Relaxed structures from a DFT study of the aqueous cleavage of the V-O bond of VO(OH)2-OVO(OH)2 (a cluster model of V2O5) by HF2⁻; 3 further explicit waters

They can include metastable forms and fragments. Learned potentials proposed many of the starting structures.

An intermediate (2 F, 11 H, 10 O and 2 V atoms, charge -1, singlet), relaxed in B3LYP-D4 in a continuum of water:
25
pbc="F F F"
O 1.74 -1.842 1.41
V 0.474 -0.94 1.865
O -0.861 -1.365 1.01
O 0.13 -1.136 3.622
O 0.876 0.826 1.518
V 1.272 2.028 0.339
O 1.027 1.465 -1.117
O -1.369 0.386 -2.498
O -0.692 2.677 0.654
F 1.493 3.83 0.365
F 3.064 1.868 0.514
O -0.731 -2.147 -1.609
O 2.087 -2.195 -1.411
O -2.369 0.795 0.054
H -1.26 -2.939 -1.789
H 0.855 -1.431 4.199
H 2.095 -2.09 -0.439
H -1.172 -0.561 -2.305
H 1.129 -2.235 -1.615
H -0.537 0.842 -2.28
H -0.924 3.467 0.139
H -0.84 -1.961 -0.644
H -1.948 0.015 0.478
H -2.148 0.68 -0.903
H -1.39 1.965 0.44

An intermediate (2 F, 11 H, 10 O and 2 V atoms, charge -1, singlet), relaxed in B3LYP-D4 in a continuum of water:
25
pbc="F F F"
O 0.412 -1.639 2.83
V -1.11 -1.248 2.373
O -1.509 0.43 2.966
O -2.158 -2.321 2.979
O -1.208 -1.258 0.544
V -0.852 -0.977 -1.13
O -0.122 -0.271 -3.067
O 2.461 -0.48 1.418
O -1.818 -1.984 -1.879
F 0.706 -1.912 -1.181
F -1.785 0.592 -1.276
O 0.741 0.653 -0.36
O 1.504 1.817 -2.655
O -1.066 2.279 0.931
H 2.982 -1.195 1.02
H 0.36 -0.972 -3.535
H 1.78 -0.937 1.967
H -2.396 0.576 3.337
H 0.231 1.303 0.181
H 1.403 0.244 0.254
H 0.506 0.504 -3.027
H 2.431 1.657 -2.888
H 1.407 1.51 -1.718
H -1.252 1.682 1.691
H -1.648 1.949 0.224

An intermediate (2 F, 11 H, 10 O and 2 V atoms, charge -1, singlet), relaxed in B3LYP-D4 in a continuum of water:
25
pbc="F F F"
O 0.204 -2.64 1.858
V -1.045 -1.866 1.14
O -1.41 -0.311 1.991
O -2.379 -2.788 1.159
O -0.556 -1.474 -0.594
V 0.114 -0.549 -1.885
O 0.906 1.07 -3.178
O 2.482 -1.057 1.401
O 0.425 -1.618 -3.013
F 1.816 -0.39 -1.178
F -1.438 0.148 -2.523
O -0.095 1.395 -0.643
O 0.928 1.106 1.941
O -2.675 1.517 0.346
H 2.36 -0.895 0.444
H 1.858 0.978 -3.348
H 1.768 -1.698 1.618
H -0.601 0.24 2.156
H -1.046 1.52 -0.41
H 0.363 1.36 0.228
H 0.817 1.89 -2.66
H 1.301 1.78 2.529
H 1.605 0.385 1.864
H -3.326 1.077 -0.221
H -2.377 0.82 0.977

An intermediate (2 F, 11 H, 10 O and 2 V atoms, charge -1, singlet), relaxed in B3LYP-D4 in a continuum of water:
25
pbc="F F F"
O -2.421 0.48 -0.372
V -1.353 1.32 0.711
O -2.226 2.031 1.826
O -0.42 2.572 -0.106
O -0.21 0.134 1.491
V 1.5 -1.093 0.697
O 0.648 -2.399 1.129
O 2.007 2.78 1.562
O 1.073 -0.597 -0.798
F 2.31 0.014 1.939
F 3.123 -1.838 0.358
O 0.993 1.77 -2.162
O -1.492 -3.477 -0.294
O -1.344 -1.257 -1.912
H 0.47 1.64 -2.968
H 0.082 2.309 -0.948
H 1.197 2.822 1.019
H -0.229 0.068 2.462
H -0.755 -3.148 0.27
H 1.121 0.868 -1.787
H -2.268 -3.477 0.287
H 2.13 1.825 1.722
H -1.51 -2.099 -1.418
H -2.014 -0.201 -1.04
H -0.412 -1.045 -1.668

An intermediate (2 F, 11 H, 10 O and 2 V atoms, charge -1, singlet), relaxed in B3LYP-D4 in a continuum of water:
25
pbc="F F F"
O 1.501 -2.59 1.613
V 0.949 -1.816 0.31
O 1.837 -0.054 0.788
O 1.869 -2.113 -0.981
O -0.706 -0.79 0.24
V -1.873 -0.142 -1.379
O -2.406 1.071 -0.435
O -0.448 -3.312 -0.153
O -0.588 0.345 -2.243
F -3.184 -0.081 -2.673
F -2.305 -2.001 -1.33
O 1.393 1.771 -1.084
O 0.53 1.193 2.708
O -0.521 2.769 0.752
H 0.718 1.312 -1.644
H -1.22 -2.919 -0.649
H 0.106 1.847 2.09
H -0.802 -0.15 0.962
H 1.03 1.721 3.348
H 1.764 0.626 0.056
H 0.21 2.624 0.115
H 2.074 2.104 -1.688
H 1.429 0.39 1.594
H -1.256 2.239 0.372
H -0.101 -4.042 -0.691

An intermediate (2 F, 11 H, 10 O and 2 V atoms, charge -1, singlet), relaxed in B3LYP-D4 in a continuum of water:
25
pbc="F F F"
O -0.876 2.656 0.056
V -0.13 1.561 -0.876
O 0.474 2.245 -2.204
O -1.434 0.25 -1.405
O 1.162 0.715 0.088
V 2.129 -1.218 -0.342
O 0.858 -1.937 0.374
O -1.796 -1.182 0.671
O 1.846 -0.944 -1.924
F 3.437 -0.351 0.619
F 3.268 -2.65 -0.474
O -0.485 -1.287 -3.221
O -1.796 1.101 2.269
O 0.902 0.882 2.711
H 0.436 -1.227 -2.854
H -1.689 -0.362 -0.609
H -0.87 -1.518 0.695
H 1.098 0.8 1.091
H -1.666 1.78 1.573
H -0.442 -0.876 -4.099
H -1.14 -0.352 -2.183
H -1.837 -0.466 1.347
H -2.504 1.431 2.844
H 1.14 0.026 3.1
H -0.082 0.923 2.754

An intermediate (2 F, 11 H, 10 O and 2 V atoms, charge -1, singlet), relaxed in B3LYP-D4 in a continuum of water:
25
pbc="F F F"
O -2.822 2.3 0.483
V -1.45 1.698 1.086
O -1.22 2.223 2.597
O -1.578 -0.225 1.12
O -0.058 2.09 -0.002
V 1.707 1.744 0.121
O 2.024 1.141 1.598
O 1.705 -1.998 -0.329
O 2.076 0.618 -0.998
F -0.027 -2.994 -1.633
F 2.657 3.24 -0.158
O 0.663 -1.189 2.077
O -1.074 1.103 -2.481
O -1.984 -1.145 -1.198
H 1.883 -1.075 -0.644
H -0.778 -0.675 1.542
H 1.354 -1.871 0.586
H -0.35 0.905 -3.094
H -1.68 -0.375 -1.744
H 0.731 -1.593 2.955
H 1.217 -0.371 2.093
H 0.741 -2.555 -1.068
H -0.642 1.527 -1.71
H -1.337 -1.86 -1.386
H -1.757 -0.662 0.187

An intermediate (2 F, 11 H, 10 O and 2 V atoms, charge -1, singlet), relaxed in B3LYP-D4 in a continuum of water:
25
pbc="F F F"
O -1.55 2.715 0.238
V -0.386 2.062 -0.908
O -0.138 3.141 -2.054
O -1.035 0.592 -1.64
O 1.135 1.699 -0.088
V 1.969 0.913 1.303
O 0.88 0.39 2.391
O -2.098 -1.017 0.096
O 2.831 -0.355 0.758
F -0.289 -3.003 0.493
F 3.072 2.097 2.075
O 1.663 -2.341 -0.689
O 0.875 -1.002 -2.878
O -1.794 0.851 2.137
H 2.13 -1.655 -0.15
H -1.444 -0.076 -0.977
H -1.47 -1.751 0.281
H 0.448 -1.56 -3.545
H 1.382 -1.873 -1.525
H 0.586 -2.706 -0.033
H -2.082 -0.449 0.9
H -1.73 2.094 1.008
H 0.162 -0.415 -2.536
H -0.846 0.697 2.371
H -2.271 0.955 2.974

The products' complex (2 F, 11 H, 10 O and 2 V atoms, charge -1, singlet), relaxed in B3LYP-D4 in a continuum of water:
25
pbc="F F F"
O -1.823 0.792 2.466
V -0.517 -0.08 1.675
O 0.611 1.048 0.916
O -1.2 -1.13 0.412
O 0.272 -0.943 2.75
V 1.76 -2.411 -1.454
O 0.41 -2.975 -0.758
O 3.175 0.543 1.126
O 2.71 -1.771 -0.318
F 2.62 -3.733 -2.286
F 1.321 -1.136 -2.645
O 0.309 1.416 -1.848
O -2.351 0.711 -1.408
O -3.084 2.286 0.695
H 3.128 -0.326 0.667
H -0.683 -1.905 0.069
H 3.454 0.337 2.032
H -1.47 1.05 -1.694
H 0.458 1.343 -0.88
H 0.682 0.59 -2.208
H 1.604 0.924 1.063
H -2.354 1.393 1.843
H -2.104 -0.064 -0.861
H -2.878 1.761 -0.124
H -4.05 2.279 0.77

The reactants' complex (2 F, 11 H, 10 O and 2 V atoms, charge -1, singlet), relaxed in B3LYP-D4 in a continuum of water:
25
pbc="F F F"
O 2.637 0.654 2.752
V 1.535 -0.104 1.895
O 0.65 -1.166 2.986
O 2.294 -1.086 0.602
O 0.447 1.044 1.157
V -1.037 1.199 0.095
O -1.595 2.722 0.165
O -2.188 0.156 0.587
O -0.557 0.837 -1.631
F 0.263 2.437 -3.256
F -0.482 -1.703 -2.368
O 0.407 -2.789 -0.455
O -1.333 -2.239 1.546
O -0.083 4.582 -1.396
H -0.079 1.757 -2.591
H 3.259 -1.162 0.513
H -0.605 4.021 -0.786
H -0.561 -0.107 -1.937
H -0.082 -2.202 -1.511
H -0.264 -2.7 0.272
H 1.177 -2.253 -0.145
H -2.037 -2.815 1.882
H -1.77 -1.416 1.209
H 0.121 3.974 -2.13
H -0.117 -1.642 2.546

The reactants' complex (2 F, 11 H, 10 O and 2 V atoms, charge -1, singlet), relaxed in B3LYP-D4 in a continuum of water:
25
pbc="F F F"
O 1.664 -0.188 0.534
V 0.684 0.059 1.985
O 1.507 0.84 3.107
O 0.196 -1.513 2.62
O -0.722 1.005 1.541
V -1.977 1.114 0.218
O -2.958 2.369 0.511
O -2.838 -0.27 0.139
O -1.1 1.394 -1.376
F 0.729 2.955 -1.602
F -0.537 -0.778 -2.796
O 0.515 -2.04 -1.09
O -1.43 -2.539 0.734
O 2.996 1.755 -0.597
H -0.055 2.309 -1.504
H 2.256 0.539 0.151
H 3.423 2.351 0.038
H -0.915 0.596 -1.935
H -0.061 -1.368 -2.033
H -0.197 -2.355 -0.475
H 1.022 -1.379 -0.55
H -0.421 -2.001 1.998
H -1.977 -3.334 0.817
H 2.24 2.266 -0.96
H -2.042 -1.789 0.526
